We ran HSE06 ΔSCF on r²SCAN+rVV10 geometries on a surface O atom (bonded to 2 Hf, and to Al of the adsorbate; 0.1 Å below the adsorbate-free surface's top heavy atom) beside intact adsorbed AlMe2(OiPr) on bare monoclinic HfO2(001) (coverage 0.95 per nm²) (remark: its lab check passed, but had no case like this; the surface is metastable, as it has a lower form; at best metastable, as a reacted form is lower; a bond of the surface opens) and found that its core-level O 1s binding energy (from the vacuum level of the adsorbate-free surface, calibrated to one measured line) is 536.08 eV and its core-level O 1s binding-energy shift (relative to the substrate's own line) is 0.03 eV.